Simulation summary

When hafnium oxide (P4_2/nmc) (+1% biaxial strain in the (110) plane) is calculated with HSE06@PBE, the calculated band-gap energy is 6.48 eV. In the lab, unstrained HfO2 (monoclinic, P21/c) shows a band gap of 6.0 eV (approximate).

When In3Na5O4 (Pm) is calculated with PBEsol, the average distance from the Na site to its first coordination shell is 2.359 Å.